Simulation summary

Task: estimate the r²SCAN+rVV10 result for YRu2NiGa4 (R-3m).
Answer: E_form -0.5 eV atom⁻¹

Task: estimate the SCAN result for Pb2B2SiO7 (P-421m) (remark: doubtful: it includes the strain energy of another functional's geometry).
Answer: E_form -2.3 eV atom⁻¹

Q: What does r2SCAN give for CdMnS2 (R3m) (remark: not the ground state)?
A: The E_form is -0.9 eV atom⁻¹.

Q: What does PBEsol give for Mg2LaInSi (I4mm)?
A: The E_form is -0.4 eV atom⁻¹.

Task: estimate the SCAN result for Ga3InAs4 (P3m1) (remark: doubtful: it includes the strain energy of another functional's geometry).
Answer: E_form -0.3 eV atom⁻¹

Task: estimate the PBEsol result for Ni3Rh5 (P4/mmm).
Answer: E_form 0.1 eV atom⁻¹

Task: estimate the LDA result for BeAl2SiN4 (I-42m) (remark: doubtful: it includes the strain energy of another functional's geometry).
Answer: E_form -1.6 eV atom⁻¹

Task: estimate the PET-OMat-S (machine-learned potential) result for SrPd3Li2 (P6/mmm).
Answer: E_form -0.5 eV atom⁻¹